Computed values

[Ce(H₃SiO₄)₂(H₂O)₆]²⁺(aq), dodecahedral, singlet, ligand bound by 2 O, protonated at O ×6; ligand, in any protonation state: silicate; B3LYP-D4/C-PCM with no outer waters; r(O–H) for the most positive H 0.971 Å; vibrational zero-point energy 630.8 kJ/mol; coordination number of Ce 8
[Te(C₆H₆O₇)(OH)₂(H₂O)] (solvent: water), distorted octahedral, singlet, ligand bound by 1 alcohol O and 2 carboxyl O, protonated at carboxyl O ×2; ligand, in any protonation state: citrate; B3LYP-D4/C-PCM with no outer waters; r(O–H) for the most positive H 0.977 Å; vibrational zero-point energy 472.8 kJ/mol; coordination number of Te 6